r²SCAN predicts that IrAl5 (No. 47) (+2.4% biaxial strain parallel to (010), zero out-of-plane strain) has a mean distance to the nearest neighbour of 2.700 Å, a shortest distance from Ir to its first shell of neighbours of 2.724 Å and a longest distance from Ir to its first shell of neighbours of 2.930 Å.

r²SCAN+D3(BJ) gives TiZr2S3Se3 (No. 156) (in the HfZr2S3Se3 lattice) a mean distance to the nearest neighbour of 2.575 Å and a mean distance from the Ti site to its 6 nearest neighbours of 2.542 Å.

r²SCAN gives Hg2AlBiO6 (No. 146) (in the Cd2AlBiO6 lattice) a mean distance to the nearest neighbour of 1.989 Å and a mean distance from the Hg site to its 6 nearest neighbours of 2.394 Å.

PBEsol predicts that MgIn3O (No. 221) (in the MgY3O lattice) has a mean distance to the nearest neighbour of 2.587 Å and a mean distance from the In site to its 2 nearest neighbours of 2.389 Å.

r²SCAN predicts that LaLu3N2Se2F2 (No. 8) (+1% biaxial strain parallel to (010), zero out-of-plane strain) has a mean distance to the nearest neighbour of 2.383 Å, a shortest distance from N to its first shell of neighbours of 2.173 Å and a longest distance from N to its first shell of neighbours of 2.364 Å.

HSE06 predicts that scheelite ZrGeO4 (+1.5% biaxial strain parallel to (001), zero out-of-plane strain) has a mean distance to the nearest neighbour of 1.846 Å, a shortest distance from O to its first shell of neighbours of 1.782 Å and a longest distance from O to its first shell of neighbours of 1.782 Å.

HSE06 predicts that In3AlP3As (No. 38) (in the Ga3AlP3As lattice) has a mean distance to the nearest neighbour of 2.339 Å and a mean distance from the In site to its 4 nearest neighbours of 2.422 Å.

PBEsol predicts that Al2PtPd (No. 123) (in the Mg2PtPd lattice) has a mean distance to the nearest neighbour of 2.724 Å and a mean distance from the Al site to its 12 nearest neighbours of 2.814 Å.

r²SCAN gives Ba3Lu4O9 (No. 155) (shear strain of +3.6% between the [11-20] and [1-100] directions) a mean distance to the nearest neighbour of 2.264 Å, a shortest distance from O to its first shell of neighbours of 2.136 Å and a longest distance from O to its first shell of neighbours of 2.377 Å.

PBEsol predicts that HfTa3Rh4 (No. 8) (+1.6% biaxial strain parallel to (001), zero out-of-plane strain) has a mean distance to the nearest neighbour of 2.627 Å, a shortest distance from Rh to its first shell of neighbours of 2.608 Å and a longest distance from Rh to its first shell of neighbours of 3.273 Å.

r²SCAN predicts that TiAuIn2 (No. 123) ([001] axis strained by -3.6%, remaining dimensions unchanged) has a mean distance to the nearest neighbour of 2.927 Å, a shortest distance from Ti to its first shell of neighbours of 2.927 Å and a longest distance from Ti to its first shell of neighbours of 3.058 Å.

r²SCAN predicts that CrNi5 (No. 65) (in the WNi5 lattice) has a mean distance to the nearest neighbour of 2.487 Å and a mean distance from the Cr site to its 12 nearest neighbours of 2.522 Å.

r²SCAN gives Li2O (P42/mnm) (-3.6% biaxial strain in the (110) plane, other dimensions held) a mean distance to the nearest neighbour of 1.836 Å, a shortest distance from O to its first shell of neighbours of 1.815 Å and a longest distance from O to its first shell of neighbours of 1.884 Å.

HSE06 gives Cd5S3Te2 (No. 119) ([001] axis strained by -2.25%, remaining dimensions unchanged) a mean distance to the nearest neighbour of 2.626 Å, a shortest distance from S to its first shell of neighbours of 2.554 Å and a longest distance from S to its first shell of neighbours of 2.567 Å.

r²SCAN predicts that InAg4Sn (No. 12) (in the AuAg4Sn lattice) has a mean distance to the nearest neighbour of 2.881 Å and a mean distance from the In site to its 12 nearest neighbours of 2.961 Å.

r²SCAN+D3(BJ) gives MgBi2Te4 (No. 166) (shear strain of +3.6% between the [0001] and [1-100] directions) a mean distance to the nearest neighbour of 2.978 Å, a shortest distance from Bi to its first shell of neighbours of 3.016 Å and a longest distance from Bi to its first shell of neighbours of 3.275 Å.